A neutral arsenic-on-phosphorus antisite defect in La2Pd2PAsO2 in P4mm (32-atom simulation cell, with respect to the elemental phases) was studied in HSE06 hybrid DFT (remark: doubtful: it includes the strain energy of another functional's geometry), where its formation energy equals 0.0 eV. Within r²SCAN+D4, a neutral phosphorus-on-arsenic antisite defect in Ba3As2P in P-62m (36-atom simulation cell, with respect to the elemental phases) is found to have a formation energy of 0.2 eV. Within DFT (PBEsol), a neutral P vacancy (next to 2 B) in Ga3BNP3 in Amm2 (32-atom cell, from the pure elements) is found to have a formation energy of 3.6 eV. Within DFT-LDA, a neutral nickel vacancy in AgCuNiSn in R-3m (32-atom simulation cell, with respect to the elemental phases) (remark: doubtful: it includes the strain energy of another functional's geometry) is found to have a formation energy of 0.2 eV. Within r²SCAN+D3(BJ)-ATM, a neutral N vacancy in SnN2 in Pa-3 (24-atom cell, Sn-rich) is found to have a formation energy of 1.7 eV. Within TM, a neutral tantalum vacancy in Ca2TaPt3Si4 in P-4m2 (40-atom simulation cell, with respect to the elemental phases) (remark: doubtful: it includes the strain energy of another functional's geometry) is found to have a formation energy of 1.9 eV. Within HSE06 hybrid DFT, a neutral silver vacancy in Ba3MgAg2 in P4/mmm (24-atom simulation cell, with respect to the elemental phases) (remark: doubtful: it includes the strain energy of another functional's geometry) is found to have a formation energy of 0.6 eV. Within PET-OMat-S+D3(BJ) (machine-learned potential), a neutral cadmium-on-zinc antisite defect (next to 3 S and 1 Se) in Cd3Zn3S2Se4 in P3m1 (48-atom simulation cell, with respect to the elemental phases) is found to have a formation energy of 0.1 eV. Within PET-MAD-S 1.6 (machine-learned potential), a neutral palladium-on-gold antisite defect in PtPd3Au2 in P4/mmm (24-atom simulation cell, with respect to the elemental phases) is found to have a formation energy of 0.2 eV. A neutral gold-on-yttrium antisite defect in YAuIn in P31m (27-atom simulation cell, with respect to the elemental phases) was studied in DFT (PBEsol), where its formation energy equals 2.5 eV. Within HSE06 hybrid DFT, a neutral La vacancy in LaNi3Cu2 in P6/mmm (36-atom cell, from the pure elements) (remark: doubtful: it includes the strain energy of another functional's geometry) is found to have a formation energy of 3.7 eV. A neutral magnesium-on-indium antisite defect (site 2 of 5) in MgLa3In12 in P4/mmm (32-atom simulation cell, with respect to the elemental phases) was studied in r2SCAN meta-GGA, where its formation energy equals -0.1 eV. A neutral As vacancy in LiMnAs in P4/nmm (24-atom cell, from the pure elements) was studied in LAK (remark: doubtful: it includes the strain energy of another functional's geometry), where its formation energy equals 3.1 eV. Within HSE06 hybrid DFT, a neutral Al vacancy (next to 4 As) in In3Al3P2As4 in C222 (24-atom cell, from the pure elements) (remark: doubtful: it includes the strain energy of another functional's geometry) is found to have a formation energy of 4.8 eV. A neutral oxygen vacancy (next to 2 Bi) in Ba4FeBi3O12 in Im-3m (40-atom simulation cell, with respect to the elemental phases) was studied in optPBE-vdW (remark: doubtful: it includes the strain energy of another functional's geometry), where its formation energy equals 2.1 eV. Neutral argon at an interstitial site in Sr2MgIn7 in P-4m2 (30-atom simulation cell, with respect to the elemental phases) was studied in r2SCAN meta-GGA, where its formation energy equals 3.1 eV. Within r²SCAN+SOC, a neutral zirconium vacancy (site 5 of 5) in HfZr5NbN7 in R3m (42-atom simulation cell, with respect to the elemental phases) (remark: doubtful: it includes the strain energy of another functional's geometry) is found to have a formation energy of 2.7 eV. A neutral ruthenium-on-molybdenum antisite defect (next to 8 Mo) in Mo8Ru in I4/mmm (27-atom host supercell, Ru-rich regime) was studied in HSE06 hybrid DFT (remark: doubtful: it includes the strain energy of another functional's geometry), where its formation energy equals 0.8 eV. A neutral aluminum-on-ytterbium antisite defect in YbGa2Al2 in I4/mmm (25-atom simulation cell, with respect to the elemental phases) was studied in SOGGA (remark: doubtful: it includes the strain energy of another functional's geometry), where its formation energy equals 3.0 eV. A neutral rhodium vacancy in ScRhCu2 in P4/mmm (32-atom simulation cell, with respect to the elemental phases) was studied in DFT (PBEsol), where its formation energy equals 2.4 eV. Within DFT (PBEsol), a neutral Ru-on-Al antisite (next to 4 Al and 4 Ru) in TiRuAl2 in F-43m (32-atom cell, from the pure elements) (remark: doubtful) is found to have a formation energy of 2.4 eV. A neutral nitrogen vacancy (2-fold site) in SrN6 in Fddd (56-atom host supercell, N-rich regime) was studied in vdW-DF-cx (remark: doubtful: it includes the strain energy of another functional's geometry), where its formation energy equals 0.8 eV. Neutral carbon at an interstitial site in MoCr2 in P63/mmc (36-atom host supercell, Cr-rich regime) was studied in BEEF-vdW (remark: doubtful: it includes the strain energy of another functional's geometry), where its formation energy equals 0.6 eV. Within HSE06 hybrid DFT, a neutral Hf-on-Ga antisite in Hf3Co3Ga in Cmcm (42-atom cell, from the pure elements) (remark: doubtful: it includes the strain energy of another functional's geometry) is found to have a formation energy of 1.4 eV.